DFT results

Ca16HfGe15O48 (P-1) | r²SCANh | net spin moment 0.00 μB/atom
Ni3Pt2Sn4 (P3m1) | r2SCAN meta-GGA | net spin moment 0.00 μB/atom
Zn7Hf8VF48 (R-3) | PBE0 (remark: the magnetic order is undecided) | net spin moment 0.05 μB/atom
ZrMoGe (Pnma) | r2SCAN meta-GGA | net spin moment 0.00 μB/atom
Au3Te6Se4 (P-1) | r²SCAN+rVV10 | net spin moment 0.00 μB/atom
PrIrAl4Si2 (P4/mmm) | r2SCAN meta-GGA (remark: 4f moments left out) | net spin moment 0.00 μB/atom
La2W19O57 (P-1) | r2SCAN meta-GGA | net spin moment 0.00 μB/atom
Li3LaPt2 (C2/m) | r2SCAN meta-GGA | net spin moment 0.00 μB/atom
half-Heusler MgCuSb (F-43m) | r2SCAN meta-GGA | net spin moment 0.00 μB/atom
GaMo4Se4S4 (F-43m) | r2SCAN meta-GGA (remark: the magnetic order is undecided) | net spin moment 0.08 μB/atom
CsIrO4 (I41/a) | r2SCAN meta-GGA | net spin moment 0.00 μB/atom
Ca7VMo8O32 (P1) | r²SCANh (remark: the magnetic order is undecided) | net spin moment 0.06 μB/atom
LaBCO (Pmmm) | r²SCAN+rVV10 | net spin moment 0.00 μB/atom
Mg(CH5N3)6(BH4)2 (R-3) | r²SCAN+rVV10 | net spin moment 0.00 μB/atom
V12RhGe3 (Fm-3) | r2SCAN meta-GGA (remark: the magnetic order is undecided) | net spin moment 0.00 μB/atom
Ba3(BO3)As (P63/mmc) | HSEsol | net spin moment 0.00 μB/atom
Ca7AlMo8O32 (P1) | r²SCANh (remark: the magnetic order is undecided) | net spin moment 0.02 μB/atom
Sr2Ga (Pnma) | r²SCAN+rVV10 | net spin moment 0.00 μB/atom
CoZr15O32 (P1) | PBE0 (remark: the magnetic order is undecided) | net spin moment 0.10 μB/atom
DyFe5B2 (Immm) | r2SCAN meta-GGA (remark: 4f moments left out) | net spin moment 1.32 μB/atom
K2GeTe4 (P21/c) | r2SCAN meta-GGA | net spin moment 0.00 μB/atom
ZrSn(BO3)2 (R-3) | r2SCAN meta-GGA | net spin moment 0.00 μB/atom
platinum (Fm-3m) | r²SCAN+rVV10 | net spin moment 0.00 μB/atom
Ba5Nb2O9(O2) (C2/c) | r2SCAN meta-GGA | net spin moment 0.00 μB/atom